First-principles data

Formula; Symmetry; Theory; Remark; Highest zone-center phonon [cm⁻¹]
ZnTiO3; Cmc2_1, #36; rigid-ion Morse (force field); "doubtful: it relaxed to a cell whose proportions differ from the given one's by over 8%; without LO-TO splitting"; 844
Ti2GeO6; C2/c, #15; MACE-MPA-0 (machine-learned potential); without LO-TO splitting; 916
BiGaO3; P2_1/c, #14; PBEsol; without LO-TO splitting; 621
Sc3GaAlN5; Imm2, #44; SevenNet-l3i5 (machine-learned potential); without LO-TO splitting; 697
VIrCuGa; F-43m, #216; PBEsol; without LO-TO splitting; 214
Ti5Te; Cmmm, #65; PBEsol; without LO-TO splitting; 271
Co2PdAl3; P4/mmm; PBEsol; without LO-TO splitting; 387
Cs4TeHI; I4mm, #107; PBEsol; without LO-TO splitting; 613
CoGa2Al6; P-62m, #189; PET-OMat-S (machine-learned potential); without LO-TO splitting; 312
CuInSn2; P4/mmm, #123; PET-OMat-S (machine-learned potential); without LO-TO splitting; 112
AlZrTaO6; P4_2nm, #102; MACE-MPA-0 (machine-learned potential); without LO-TO splitting; 797
SrRhCoSi2; I-4m2, #119; PET-OMat-S (machine-learned potential); without LO-TO splitting; 388
SrAl2As2; P6_3/mmc, #194; PBEsol; without LO-TO splitting; 414
Ti3RuPd4; P4/mmm, #123; PET-OMAD-S (machine-learned potential); without LO-TO splitting; 292
Na2HgSnSe4; I-4; PBEsol; without LO-TO splitting; 230
Ru3Ni; P-6m2, #187; SevenNet-0 (machine-learned potential); without LO-TO splitting; 362
FeCo3Pd2; P-3m1, #164; PBEsol; without LO-TO splitting; 272
CaLaS2; P4/mmm, #123; SevenNet-l3i5 (machine-learned potential); without LO-TO splitting; 253
HfFe2Ge; Fm-3m, #225; MACE-MPA-0 (machine-learned potential); without LO-TO splitting; 229
Ni2CuIn; I-4m2, #119; PBEsol; without LO-TO splitting; 245
Sr2MnO3F; P4/nmm, #129; PBEsol; "not the ground state; without LO-TO splitting"; 573
Co4Ni5; I4/mmm, #139; EAM (force field); without LO-TO splitting; 274
ReFeP; Pnma; PET-OMat-S (machine-learned potential); without LO-TO splitting; 476
Zr2AgAl2; P4/mbm, #127; PBEsol; without LO-TO splitting; 387